DFT results

Within PBEsol, the (0 0 1) facet of monoclinic In2ZrCl6 (space group C2/m, no. 12) (22.9 Å thin film) is found to have an ionization potential of 6.67 eV.

The (0 1 0) facet of monoclinic BaAuSbSe3 (space group P21/m, no. 11) (4.1 Å thin film) was studied in r2SCAN+SOC, where its ionization potential equals 4.95 eV.

The (11-20) facet of delafossite ScCuO2 (space group R-3m, no. 166) (4.8 Å thin film) was studied in LDA, where its ionization potential equals 4.40 eV.

Within r2SCAN+SOC, the (11-20) surface of Y2AuCuSi2 (space group P-6m2) (4.2 Å film) is found to have an ionization potential of 4.11 eV.